DFT results

We ran HSE06 on r²SCAN geometries on an In atom (neighbours O at 2.11, 2.11, 2.12, 2.24 and 2.39 Å; nearest metal Ga at 2.87 Å; 4.89 Å from the defect) at an O vacancy holding one H (charge 0; as H on metal; the missing O was bonded to 1 In, 1 Ga and 1 Zn; nearest metals In at 1.5 Å, Ga at 1.8 Å, Zn at 2.2 Å, Zn at 3.4 Å and Zn at 3.5 Å) in amorphous InGaZnO4 of low density (5.24 g/cm³) (remark: not checked against measurements; a learned potential made the glass; this method's Ga and In couplings were 30 to 70% too small in two measured radicals; the isotropic part lacks core polarization; this form is never the stable one in HSE06) and found that its A_iso(¹¹⁵In) is 183 MHz, its ¹¹⁵In A-tensor principal value (smallest by absolute value) is 179 MHz, its intermediate-magnitude principal value of the ¹¹⁵In hyperfine tensor is 180 MHz and its largest-magnitude principal value of the ¹¹⁵In hyperfine tensor is 190 MHz.
We ran LAK on r²SCAN geometries on an In atom (neighbours O at 2.12, 2.14, 2.18, 2.21 and 2.25 Å; nearest metal In at 3.27 Å; 4.9 Å from the defect) at an O vacancy (charge +1; the missing O was bonded to 2 In, 1 Ga and 1 Zn; nearest metals Zn at 1.9 Å, Ga at 2.0 Å, In at 2.5 Å, In at 2.7 Å and Ga at 3.2 Å) in a-InGaZnO (In:Ga:Zn = 4:1:1) (remark: not checked against measurements; a learned potential made the glass; the structure isn't a minimum in HSE06; the isotropic part lacks core polarization; this form is never the stable one in HSE06) and found that its A_iso(¹¹⁵In) is 33.8 MHz, its ¹¹⁵In A-tensor principal value (smallest by absolute value) is 31.5 MHz, its intermediate-magnitude principal value of the ¹¹⁵In hyperfine tensor is 31.7 MHz and its largest-magnitude principal value of the ¹¹⁵In hyperfine tensor is 38.1 MHz.
We ran LAK on r²SCAN geometries on an In atom (neighbours O at 2.07, 2.08, 2.09, 2.24, 2.25 and 2.41 Å; nearest metal Ga at 3.09 Å; 7.07 Å from the defect) at an O vacancy holding one H (charge 0; as H on metal; the missing O was bonded to 1 In and 2 Ga; nearest metals Ga at 1.7 Å, In at 2.2 Å, Ga at 2.4 Å, Ga at 3.4 Å and Ga at 3.8 Å) in a-InGaZnO (In:Ga:Zn = 2:3:1) (remark: not checked against measurements; a learned potential made the glass; the isotropic part lacks core polarization; this form is never the stable one in HSE06) and found that its A_iso(¹¹⁵In) is 64.1 MHz, its ¹¹⁵In A-tensor principal value (smallest by absolute value) is 59.6 MHz, its intermediate-magnitude principal value of the ¹¹⁵In hyperfine tensor is 60.5 MHz and its largest-magnitude principal value of the ¹¹⁵In hyperfine tensor is 72.3 MHz.
We ran r2SCAN on an In atom (neighbours O at 2.10, 2.15, 2.15, 2.18, 2.20 and 2.27 Å; nearest metal In at 3.17 Å; 4.59 Å from the defect) at an O vacancy holding one H (charge 0; as H on metal; the missing O was bonded to 1 In, 2 Ga and 1 Zn; nearest metals Ga at 1.8 Å, In at 1.9 Å, Zn at 2.6 Å, Ga at 2.6 Å and In at 3.6 Å) in a-InGaZnO (In:Ga:Zn = 1:2:1) (remark: not checked against measurements; a learned potential made the glass; this method's Ga and In couplings were 30 to 70% too small in two measured radicals; the isotropic part lacks core polarization; this form is never the stable one in HSE06) and found that its A_iso(¹¹⁵In) is 91.9 MHz, its ¹¹⁵In A-tensor principal value (smallest by absolute value) is 88.6 MHz, its intermediate-magnitude principal value of the ¹¹⁵In hyperfine tensor is 89.2 MHz and its largest-magnitude principal value of the ¹¹⁵In hyperfine tensor is 98.0 MHz.